Within rev-vdW-DF2 on r²SCAN+rVV10 geometries, the reaction Si-N + H2 → Si-H + H-N of one molecule with one Si-N bond in hydrogenated amorphous silicon carbonitride (SiCN:H) with 39% H (modelled as Si36N22C28H54) (at one 1.79 Å bond picked for a low transition state, with the attacked Si bonded to 1 N and 3 C, and the leaving N to 3 Si at angles of 106° and 115° to the bond) (remark: not checked against measurements; the glass is a bond-switching model) is found to have an energy of the molecule beside the bond before it reacts (relative to the free gas and the empty glass) of -0.13 eV. Within LAK ΔSCF on r²SCAN geometries, a Ga atom (neighbours O at 1.81, 1.86, 1.87 and 2.00 Å; nearest metal Ga at 2.88 Å; 2.45 Å from the defect) at an O vacancy (charge +2; the missing O was bonded to 1 In and 2 Ga; nearest metals Ga at 2.4 Å, In at 2.5 Å, Ga at 2.9 Å, Ga at 2.9 Å and Ga at 3.3 Å) in amorphous indium gallium zinc oxide with an atomic ratio of In:Ga:Zn = 1:4:1 (remark: not checked against measurements; a learned potential made the glass; without the cell's charged background, about 0.2 eV higher per unit of positive charge) is found to have a core-level Ga 2p binding-energy shift (relative to its element's mean in the defect-free film) of 0.89 eV.